cubic RhAl (rhodium aluminide) (Pm-3m), point defect C_i, C incorporated from CH4 with loss of H2, at its preferred site coordinated to 2 Al and 4 Rh by PBEsol on rescaled r2SCAN geometries (remark: not checked against measurements) → solution energy (without zero-point energy) 5.59 eV, solution energy (with zero-point energy from r2SCAN) 5.06 eV
B- and P-doped silica glass with B:P:Si = 3:2:14 (simulated as Si28B6P4O75), one H2 molecule, at the minimum-energy site of one simulation cell, centre 2.98 Å from the closest atom of the guest-free glass, closest contact H···O = 2.73 Å by PBE0-D3(BJ) on r2SCAN+rVV10 geometries (remark: not checked against measurements; the glass is a bond-switching model) → solution energy (from the free gas, negative if bound) -0.14 eV
sp²-bonded amorphous BN, one HCl molecule, at the minimum-energy site of one simulation cell, centre 2.63 Å from the closest atom of the guest-free glass, closest contact H···N = 1.47 Å by r2SCAN+rVV10 (remark: not checked against measurements; the glass is a bond-switching model; for the intact gas, which may also react with the glass) → solution energy (from the free gas, negative if bound) -0.15 eV, zero-point correction to the solution energy 0.04 eV
tetragonal TiAl3 (titanium trialuminide) (I4/mmm), point defect Ni_Al, lowest-energy inequivalent site by PBEsol on r2SCAN geometries (remark: not checked against measurements) → solution energy (against bulk Ni and bulk Al) 0.47 eV
hexagonal Pd2Si (palladium silicide) (P-62m), bound F–vacancy pair, with the vacancy on the Pd site,, lowest-energy V_Pd site, F neighbors: 1 Si, incl. E_f(V_Pd), μ_F from F2(g), μ_Pd from pure Pd by RPBE on rescaled r2SCAN geometries (remark: not checked against measurements) → solution energy (without zero-point energy) -0.29 eV, solution energy (with zero-point energy from r2SCAN) -0.27 eV
an extra Bi atom in fluorosilicate glass (SiOF) with 7% F, charge -1, Fermi level at mid-gap, mean over cells' lowest sites by r2SCAN+rVV10 on r2SCAN geometries (remark: not checked against measurements; the glass is a bond-switching model) → solution energy (against bulk Bi) 4.85 eV, solution energy (against a free Bi atom) 2.31 eV
excess Ru atom in non-crystalline Si4O5N2, net charge 0, mean of per-cell minimum-energy sites by DFT-r2SCAN (remark: not checked against measurements; a learned potential made the glass) → solution energy (against bulk Ru) 2.90 eV, solution energy (against a free Ru atom) -3.37 eV
excess Hf atom in non-crystalline Ta4N5, starting positions at the largest voids, after relaxation, mean over sites by DFT-r2SCAN (remark: not checked against measurements; a learned potential made the glass; the glass settled further at some sites) → solution energy (against bulk Hf) -1.31 eV